First-principles data

Within a learned potential, Reuss's bound at 300 K, on a structure that the potential relaxed and DFT didn't, orthorhombic Ni₂Si₅P₇ (space group Imm2) is found to have a Reuss bulk modulus at 300 K from a machine-learning interatomic potential of 112.5 GPa.
Within a learned potential, Reuss's bound at 300 K, on a structure that the potential relaxed and DFT didn't, tetragonal TbPd₂SiP (space group I4mm) is found to have a Reuss bulk modulus at 300 K from a machine-learning interatomic potential of 140.9 GPa.
Within a learned potential, Reuss's bound at 300 K, on a structure that the potential relaxed and DFT didn't, monoclinic Li₂Tm₂Ag₄Zn (space group C2/m) is found to have a Reuss bulk modulus at 300 K from a machine-learning interatomic potential of 60.8 GPa.
RhZr3Te3 (space group P63/m) was studied in a learned potential, Reuss's bound at 300 K, on a structure that the potential relaxed and DFT didn't, where its Reuss bulk modulus at 300 K from a machine-learning interatomic potential equals 45.9 GPa.
hexagonal CaAgBi (space group P6₃mc) was studied in a learned potential, Reuss's bound at 300 K, on a structure that the potential relaxed and DFT didn't, where its Reuss bulk modulus at 300 K from a machine-learning interatomic potential equals 47.2 GPa.
cubic Yb₂Y₂Sb₃ (space group I2₁3) was studied in a learned potential, Reuss's bound at 300 K, on a structure that the potential relaxed and DFT didn't, where its Reuss bulk modulus at 300 K from a machine-learning interatomic potential equals 54.8 GPa.
orthorhombic Tb₂RhSi₃ (space group Fmmm) was studied in a learned potential, Reuss's bound at 300 K, on a structure that the potential relaxed and DFT didn't, where its Reuss bulk modulus at 300 K from a machine-learning interatomic potential equals 108.6 GPa.
tetragonal W₅SiB₂ (space group I4/mcm) was studied in a learned potential, Reuss's bound at 300 K, on a structure that the potential relaxed and DFT didn't, where its Reuss bulk modulus at 300 K from a machine-learning interatomic potential equals 301.9 GPa.
Within a learned potential, Reuss's bound at 300 K, on a structure that the potential relaxed and DFT didn't, orthorhombic CuZn₂Ga (space group Pnma) is found to have a Reuss bulk modulus at 300 K from a machine-learning interatomic potential of 68.7 GPa.
Within a learned potential, Reuss's bound at 300 K, on a structure that the potential relaxed and DFT didn't, monoclinic AgCu₃S₂ (space group P2₁) is found to have a Reuss bulk modulus at 300 K from a machine-learning interatomic potential of 82.7 GPa.
orthorhombic LuY₂Tc (space group Pnma) was studied in a learned potential, Reuss's bound at 300 K, on a structure that the potential relaxed and DFT didn't, where its Reuss bulk modulus at 300 K from a machine-learning interatomic potential equals 62.8 GPa.
rhombohedral Mg₂Ni₃Be (space group R3̄m) was studied in a learned potential, Reuss's bound at 300 K, on a structure that the potential relaxed and DFT didn't, where its Reuss bulk modulus at 300 K from a machine-learning interatomic potential equals 108.5 GPa.
Within PET-OMat, Reuss's bound at 300 K (on a structure that the potential relaxed and DFT didn't), cubic SrNdBi₆ (space group Fm3̄m) is found to have a Reuss bulk modulus at 300 K from a machine-learning interatomic potential of 40 GPa.
Within a learned potential, Reuss's bound at 300 K, on a structure that the potential relaxed and DFT didn't, tetragonal LiZn₂FeO₄ (space group I4/mmm) is found to have a Reuss bulk modulus at 300 K from a machine-learning interatomic potential of 160.8 GPa.
hexagonal Hf₆OsSb₂ (space group P6̄2m) was studied in PET-MAD, Reuss's bound at 300 K (on a structure that the potential relaxed and DFT didn't), where its Reuss bulk modulus at 300 K from a machine-learning interatomic potential equals 116 GPa.
Within a learned potential, Reuss's bound at 300 K, on a structure that the potential relaxed and DFT didn't, tetragonal PrN₂ (space group I4/mmm) is found to have a Reuss bulk modulus at 300 K from a machine-learning interatomic potential of 130.8 GPa.
Within a learned potential, Reuss's bound at 300 K, on a structure that the potential relaxed and DFT didn't, cubic LuNi₂In (space group Fm3̄m) is found to have a Reuss bulk modulus at 300 K from a machine-learning interatomic potential of 112.2 GPa.
Within a learned potential, Reuss's bound at 300 K, on a structure that the potential relaxed and DFT didn't, rhombohedral CaTaN₂ (space group R3̄m) is found to have a Reuss bulk modulus at 300 K from a machine-learning interatomic potential of 204.6 GPa.